DFT results

We ran DFT-r2SCAN on ScNi<sub>4</sub>Ge<sub>2</sub> [#136] and found that its calculated band gap is 0.00 eV.
When AgAlP<sub>2</sub>S<sub>6</sub> [#5] is calculated with DFT-HSE06, the calculated band gap is 2.83 eV.
When Th<sub>2</sub>Os<sub>2</sub>Ga [#15] is calculated with r²SCAN+rVV10, the calculated band gap is 0.00 eV.
We ran DD-RSH-CAM with spin-orbit coupling on Sn<sub>2</sub>(BF<sub>4</sub>)F<sub>3</sub> [#62] and found that its calculated band gap is 7.21 eV.
We ran an optimally tuned hybrid on 3C-SiC and found that its calculated band gap is 2.52 eV. Experimentally, it has a band gap of 2.39 eV (3C, 298 K).
When Na2SrSnSe4 [I-42m] is calculated with HSE06+D3, the calculated band gap is 2.90 eV.
When LaCu18Sc17O36 [P-3m1] is calculated with r²SCANh, the calculated band gap is 3.35 eV.
We ran DD-r²SCANH with spin-orbit coupling on Zn<sub>4</sub>TeS<sub>3</sub> [#215] and found that its calculated band gap is 2.57 eV.